Compound  Space group  System  Functional  Remark  Result
LuO8ScV2  I-4  -  HSE06+BSE  doubtful  binding energy Eb of the lowest-energy direct exciton 0.957 eV; lowest optically allowed excitonic transition energy 3.574 eV; BSE refractive index at 589 nm 2.350
SSb2W(110)  C2/m  6.3-Å-thick slab  r2SCAN meta-GGA  -  average nearest-neighbor distance 2.530 Å; film thickness (nucleus to nucleus) 5.629 Å; separation of the closest pair of atoms 2.228 Å
NbSb4V  Cm  Ta(Nb) center, 1 out of 6  GAM  doubtful: it includes the strain energy of another functional's geometry  substitution energy 0.47 eV
Hg2Rh  P4/mmm  -  r2SCAN+SOC  -  N(E) within ~0.4 eV of EF 0.387 states/eV per atom